DFT results

Crystal	Case	Theory	Remark	Result
amorphous HfO2 film on amorphous InGaZnO4	O vacancy (charge +2; 1.9 Å into the amorphous HfO2 from the interface; nearest its centre are O at 0.5 Å, Hf at 1.8 Å and Hf at 2.0 Å) in a stack	PBEsol on HSE06 geometries	atoms' shifts narrowly missed their lab check; one small model of the interface; includes a wider rearrangement of the stack; atoms move off their sites; the defect has rebonded away from its first site	defect-induced initial-state O 1s binding-energy shift for one atom 2.9 Å from the defect center (3rd highest value among 3 site types at that distance) 0.15 eV; defect-induced O 1s core-level binding energy shift (initial-state approximation, single atom at 2.9 Å from the defect centre, 2nd highest in value of 3 groups there) 0.23 eV; initial-state O 1s binding-energy shift caused by the defect (mean over 2 atoms 2.9 Å from the defect's centre, the highest in value of 3 sorts there) 0.32 eV; defect-induced initial-state O 1s core-level shift for one atom 3.1 Å from the defect center 0.14 eV; defect-induced initial-state In 3d core-level shift for one atom 3.2 Å from the defect center 0.09 eV; defect-induced initial-state O 1s core-level shift for one atom 3.3 Å from the defect center 0.36 eV
a-Al2O3/β-Ga2O3(-201)	interstitial H (charge -1; 1.1 Å into the amorphous Al2O3 from the interface; nearest its centre are H at 0.0 Å, Ga at 1.6 Å and Al at 2.3 Å) in a stack	PBEsol on HSE06 geometries	atoms' shifts narrowly missed their lab check; one small model of the interface; the glass has partly ordered	initial-state O 1s core-electron binding energy shift (ΔCEBE) induced by the defect on one atom lying 3.4 Å from its centre, the lower in value of 2 classes at that radius -0.54 eV; change in O 1s binding energy on introducing the defect (initial-state model, single atom, higher in value of 2 kinds of site 3.4 Å from the defect centre) -0.34 eV; defect-induced initial-state Al 2p core-level shift for one atom 3.4 Å from the defect center -0.22 eV; defect-induced initial-state Ga 2p core-level shift for one atom 3.5 Å from the defect center -0.54 eV
monoclinic HfO2(001) slab supported on non-crystalline SiO2	O vacancy with 2 Al in place of 2 Hf beside it (charge +2; 1.2 Å into the monoclinic HfO2 from the interface; nearest its centre are O at 2.2 Å, O at 2.2 Å and O at 2.3 Å) in a stack	PBEsol on HSE06 geometries	atoms' shifts narrowly missed their lab check; one small model of the interface; atoms move off their sites	defect-induced O 1s BE shift without final-state effects (one atom 3.4 Å from the defect center, maximum signed value of the 4 site types there) 0.79 eV; defect-induced initial-state Hf 4f core-level shift for one atom 3.6 Å from the defect center 0.78 eV; initial-state O 1s core-electron binding energy shift (ΔCEBE) induced by the defect on one atom lying 3.7 Å from its centre, the lower in value of 2 classes at that radius 0.55 eV; change in O 1s binding energy on introducing the defect (initial-state model, single atom, higher in value of 2 kinds of site 3.7 Å from the defect centre) 0.76 eV; initial-state O 1s core-electron binding energy shift (ΔCEBE) induced by the defect on one atom lying 4.2 Å from its centre, the lower in value of 2 classes at that radius 0.73 eV; change in O 1s binding energy on introducing the defect (initial-state model, single atom, higher in value of 2 kinds of site 4.2 Å from the defect centre) 1.09 eV
amorphous ZrO2 film on amorphous Al2O3	O vacancy (charge +2; 2.0 Å into the amorphous Al2O3 from the interface; nearest its centre are O at 1.8 Å, Al at 2.0 Å and Al at 2.0 Å) in a stack	PBEsol on HSE06 geometries	atoms' shifts narrowly missed their lab check; one small model of the interface; includes a wider rearrangement of the stack	defect-induced initial-state O 1s core-level shift for one atom 1.8 Å from the defect center 1.09 eV; mean initial-state Al 2p core-level shift (CLS) in binding energy due to the defect for 2 atoms at 2.0 Å from its centre 0.27 eV; initial-state O 1s core-electron binding energy shift (ΔCEBE) induced by the defect on one atom lying 2.0 Å from its centre, the lower in value of 2 classes at that radius 0.16 eV; change in O 1s binding energy on introducing the defect (initial-state model, single atom, higher in value of 2 kinds of site 2.0 Å from the defect centre) 0.42 eV; defect-induced initial-state Al 2p core-level shift for one atom 2.2 Å from the defect center 0.18 eV; defect-induced initial-state O 1s core-level shift for one atom 2.3 Å from the defect center 0.72 eV
SiO2 on the (001) surface of Si0.5Ge0.5 constrained in plane to the silicon lattice	interstitial H (charge 0; spin moment 1 μB; 1.8 Å into the amorphous SiO2 from the interface; nearest its centre are H at 0.0 Å, Si at 1.5 Å and O at 2.5 Å) in a stack	PBEsol on HSE06 geometries	atoms' shifts narrowly missed their lab check; one small model of the interface; the alloy is an ordered stand-in	defect-induced initial-state O 1s core-level shift for one atom 2.9 Å from the defect center 0.06 eV; defect-induced initial-state Si 2p core-level shift for one atom 3.0 Å from the defect center 0.13 eV; defect-induced initial-state Si 2p core-level shift for one atom 3.2 Å from the defect center -0.12 eV; defect-induced initial-state Si 2p core-level shift for one atom 3.4 Å from the defect center 0.04 eV; mean initial-state O 1s core-level shift (CLS) in binding energy due to the defect for 2 atoms at 3.5 Å from its centre 0.03 eV; defect-induced initial-state Si 2p core-level shift for one atom 3.7 Å from the defect center 0.03 eV
amorphous SiO2 film on amorphous InGaZnO4	O vacancy with added N (charge +1; 0.3 Å into the amorphous InGaZnO4 from the interface; nearest its centre are N at 0.0 Å, O at 1.5 Å and Si at 1.8 Å) in a stack	PBEsol on HSE06 geometries	atoms' shifts narrowly missed their lab check; one small model of the interface; includes a wider rearrangement of the stack	initial-state O 1s core-electron binding energy shift (ΔCEBE) induced by the defect on one atom lying 3.4 Å from its centre, the lower in value of 2 classes at that radius -0.01 eV; change in O 1s binding energy on introducing the defect (initial-state model, single atom, higher in value of 2 kinds of site 3.4 Å from the defect centre) 0.31 eV; defect-induced initial-state Si 2p core-level shift for one atom 3.5 Å from the defect center 0.30 eV
GeO2/Ge(001) structure after nitridation	Ge dangling bond (backed by three Ge) (charge -1; 0.5 Å into the Ge from the interface; nearest its centre are Ge at 0.0 Å, Ge at 2.5 Å and Ge at 2.5 Å) in a stack	PBEsol on HSE06 geometries	atoms' shifts narrowly missed their lab check; one small model of the interface	defect-induced initial-state O 1s core-level shift for one atom 3.7 Å from the defect center -0.19 eV; defect-induced initial-state N 1s core-level shift for one atom 3.7 Å from the defect center -0.29 eV; defect-induced initial-state Ge 2p core-level shift for one atom 3.8 Å from the defect center -0.22 eV; defect-induced initial-state O 1s core-level shift for one atom 4.0 Å from the defect center -0.22 eV; mean initial-state Ge 2p core-level shift (CLS) in binding energy due to the defect for 2 atoms at 4.0 Å from its centre -0.24 eV; mean initial-state Ge 2p core-electron binding energy shift (ΔCEBE) induced by the defect on 2 atoms lying 4.1 Å from its centre, the lower in value of 2 classes at that radius -0.29 eV
amorphous Al2O3 on amorphous SiO2	O vacancy (charge +2; 3.7 Å into the amorphous Al2O3 from the interface; nearest its centre are Al at 1.7 Å, O at 2.0 Å and O at 2.0 Å) in a stack	PBEsol on HSE06 geometries	atoms' shifts narrowly missed their lab check; one small model of the interface; includes a wider rearrangement of the stack	initial-state O 1s core-electron binding energy shift (ΔCEBE) induced by the defect on one atom lying 2.7 Å from its centre, the lower in value of 2 classes at that radius 0.97 eV; change in O 1s binding energy on introducing the defect (initial-state model, single atom, higher in value of 2 kinds of site 2.7 Å from the defect centre) 1.28 eV; defect-induced initial-state O 1s core-level shift for one atom 2.8 Å from the defect center 0.94 eV; defect-induced initial-state Al 2p core-level shift for one atom 2.8 Å from the defect center 0.86 eV; initial-state O 1s core-electron binding energy shift (ΔCEBE) induced by the defect on one atom lying 2.9 Å from its centre, the lower in value of 2 classes at that radius 0.48 eV; change in O 1s binding energy on introducing the defect (initial-state model, single atom, higher in value of 2 kinds of site 2.9 Å from the defect centre) 0.55 eV
nitrided SiO2 on the polar faces of 4H-SiC	interstitial H (charge -1; 3.1 Å into the amorphous SiO2 from the interface at the Si face (0001) of 4H-SiC; nearest its centre are H at 0.0 Å, Si at 1.5 Å and O at 2.2 Å) in a stack	PBEsol on HSE06 geometries	atoms' shifts narrowly missed their lab check; one small model of the interface	defect-induced initial-state O 1s core-level shift for one atom 2.7 Å from the defect center -0.72 eV; defect-induced initial-state Si 2p core-level shift for one atom 2.9 Å from the defect center -0.49 eV; defect-induced initial-state O 1s core-level shift for one atom 3.0 Å from the defect center -0.53 eV; defect-induced initial-state O 1s core-level shift for one atom 3.2 Å from the defect center -0.43 eV; defect-induced initial-state Si 2p core-level shift for one atom 3.3 Å from the defect center -0.87 eV; defect-induced initial-state N 1s core-level shift for one atom 3.4 Å from the defect center -1.15 eV
amorphous Al2O3 on single-layer WSe2	O dangling bond (backed by one Al) (charge -1; 1.4 Å into the amorphous Al2O3 from the interface; nearest its centre are O at 0.0 Å, H at 1.6 Å and Al at 1.7 Å) in a stack	PBEsol on HSE06+D3(BJ) geometries	atoms' shifts narrowly missed their lab check; one small model of the interface; includes a wider rearrangement of the stack; a bond of the stack has broken	defect-induced initial-state O 1s core-level shift for one atom 3.6 Å from the defect center -0.48 eV; defect-induced initial-state O 1s core-level shift for one atom 3.7 Å from the defect center -0.50 eV
SiO2/Si(111) stack	Si dangling bond (backed by two O and one Si) (charge +1; 1.2 Å into the amorphous SiO2 from the interface; nearest its centre are Si at 0.0 Å, O at 1.6 Å and O at 1.6 Å) in a stack	PBEsol on HSE06 geometries	atoms' shifts narrowly missed their lab check; one small model of the interface	defect-induced initial-state O 1s core-level shift for one atom 3.9 Å from the defect center 0.59 eV; defect-induced initial-state Si 2p core-level shift for one atom 4.0 Å from the defect center 0.43 eV; defect-induced initial-state O 1s core-level shift for one atom 4.1 Å from the defect center 0.60 eV
amorphous HfO2 film on amorphous InGa3Zn2O8	Si on Ga's site with added H (charge +2; 1.8 Å into the amorphous InGa3Zn2O8 from the interface; nearest its centre are O at 0.9 Å, H at 1.7 Å and Si at 1.7 Å) in a stack	PBEsol on HSE06 geometries	atoms' shifts narrowly missed their lab check; one small model of the interface; includes a wider rearrangement of the stack	defect-induced initial-state O 1s core-level shift for one atom 0.9 Å from the defect center 0.68 eV; defect-induced initial-state O 1s core-level shift for one atom 2.3 Å from the defect center 0.22 eV; defect-induced initial-state O 1s core-level shift for one atom 2.4 Å from the defect center 1.77 eV; defect-induced initial-state Ga 2p core-level shift for one atom 2.5 Å from the defect center 0.85 eV; defect-induced initial-state O 1s core-level shift for one atom 2.6 Å from the defect center 0.48 eV; defect-induced initial-state O 1s core-level shift for one atom 2.8 Å from the defect center 0.62 eV
HfO2/SiO2 gate stack on Si0.5Ge0.5(001) biaxially strained to Si	Si dangling bond (backed by two Si and one Ge) (charge -1; 0.2 Å into the Si0.5Ge0.5 from the Si0.5Ge0.5/SiO2 interface at the channel's upper face; nearest its centre are Si at 0.0 Å, Si at 2.4 Å and Si at 2.4 Å) in a stack	PBEsol on HSE06 geometries	atoms' shifts narrowly missed their lab check; one small model of the interface; the alloy is an ordered stand-in	initial-state O 1s core-electron binding energy shift (ΔCEBE) induced by the defect on one atom lying 4.3 Å from its centre, the lower in value of 2 classes at that radius -0.27 eV; change in O 1s binding energy on introducing the defect (initial-state model, single atom, higher in value of 2 kinds of site 4.3 Å from the defect centre) -0.20 eV; mean initial-state Si 2p core-level shift (CLS) in binding energy due to the defect for 2 atoms at 4.3 Å from its centre -0.26 eV
orthorhombic Hf0.5Zr0.5O2(100) on amorphous SiO2	O vacancy with added N (charge -1; 0.8 Å into the orthorhombic Hf0.5Zr0.5O2 from the interface; nearest its centre are N at 0.0 Å, Zr at 2.0 Å and Hf at 2.0 Å) in a stack	PBEsol on HSE06 geometries	atoms' shifts narrowly missed their lab check; one small model of the interface; the alloy is an ordered stand-in	defect-induced initial-state O 1s core-level shift for one atom 2.8 Å from the defect center -0.21 eV; initial-state O 1s core-electron binding energy shift (ΔCEBE) induced by the defect on one atom lying 2.9 Å from its centre, the lower in value of 2 classes at that radius -0.26 eV; change in O 1s binding energy on introducing the defect (initial-state model, single atom, higher in value of 2 kinds of site 2.9 Å from the defect centre) -0.18 eV; defect-induced initial-state Si 2p core-level shift for one atom 2.9 Å from the defect center -0.22 eV; initial-state O 1s core-electron binding energy shift (ΔCEBE) induced by the defect on one atom lying 3.0 Å from its centre, the lower in value of 2 classes at that radius -0.24 eV; change in O 1s binding energy on introducing the defect (initial-state model, single atom, higher in value of 2 kinds of site 3.0 Å from the defect centre) -0.12 eV
amorphous Al2O3 film on amorphous InGaZnO4	W on Ga's site with added F (charge +2; at the interface; nearest its centre are O at 1.7 Å, F at 1.7 Å and W at 1.7 Å) in a stack	PBEsol on HSE06 geometries	atoms' shifts narrowly missed their lab check; one small model of the interface; includes a wider rearrangement of the stack; atoms move off their sites	initial-state O 1s core-electron binding energy shift (ΔCEBE) induced by the defect on one atom lying 3.2 Å from its centre, the lower in value of 2 classes at that radius 0.38 eV; change in O 1s binding energy on introducing the defect (initial-state model, single atom, higher in value of 2 kinds of site 3.2 Å from the defect centre) 0.66 eV; defect-induced initial-state Al 2p core-level shift for one atom 3.3 Å from the defect center 0.65 eV; defect-induced initial-state O 1s core-level shift for one atom 3.3 Å from the defect center 0.74 eV; defect-induced initial-state Al 2p core-level shift for one atom 3.4 Å from the defect center 0.45 eV; defect-induced initial-state O 1s core-level shift for one atom 3.5 Å from the defect center 0.98 eV
Al2O3 on GaAs(001) (As-term.)	As dangling bond (backed by two Ga) with added Cl (charge 0; 0.5 Å into the GaAs from the interface; nearest its centre are As at 1.5 Å, Cl at 1.5 Å and Ga at 2.4 Å) in a stack	PBEsol on HSE06 geometries	atoms' shifts narrowly missed their lab check; one small model of the interface; the passivant doesn't stay bonded at the defect; the defect has rebonded away from its first site	initial-state O 1s core-electron binding energy shift (ΔCEBE) induced by the defect on one atom lying 3.5 Å from its centre, the lower in value of 2 classes at that radius -0.58 eV; change in O 1s binding energy on introducing the defect (initial-state model, single atom, higher in value of 2 kinds of site 3.5 Å from the defect centre) -0.02 eV; defect-induced initial-state Al 2p core-level shift for one atom 3.5 Å from the defect center -0.05 eV; defect-induced initial-state As 3d core-level shift for one atom 3.6 Å from the defect center 0.00 eV; defect-induced initial-state As 3d core-level shift for one atom 3.8 Å from the defect center 0.06 eV; defect-induced initial-state As 3d core-level shift for one atom 4.0 Å from the defect center 1.00 eV